Computed values

When substitutional C on the Ga site at the Ga-core 90° Shockley partial in GaAs [F-43m, #216] (Burgers vector 1/6⟨112⟩, line along ⟨110⟩, glide plane (111), core structure: glide set, with the double-period reconstruction, one defect per 16.0 Å of line) is calculated with DFT (r2SCAN) (remark: not checked against measurements), the charge transition level ε(+1/0) in the bulk, relative to the VBM is 0.85 eV.
We ran DFT (r2SCAN) on interstitial Al at the 30° Shockley partial in Si [Fd-3m] (Burgers vector 1/6⟨112⟩, line along ⟨110⟩, glide plane (111), core structure: glide set, with its core atoms paired along the line, one defect per 15.4 Å of line) (remark: not checked against measurements) and found that its ε(+1/0) − E_VBM,bulk at the core is 0.60 eV.
We ran DFT (r2SCAN) on Si self-interstitial at the Si-core basal 30° Shockley partial in SiC [P63mc, #186] (4H polytype, Burgers vector 1/3⟨1-100⟩, line along ⟨11-20⟩, glide plane (0001), core structure: glide set, with its core atoms paired along the line, one defect per 12.3 Å of line) (remark: not checked against measurements) and found that its ε(+2/+1) − E_VBM,bulk at the core is 1.06 eV, its ε(+1/0) − E_VBM,bulk at the core is 1.23 eV, its charge transition level ε(+3/+2) in the bulk, relative to the VBM is 0.53 eV and its charge transition level ε(+2/0) in the bulk, relative to the VBM is 1.80 eV.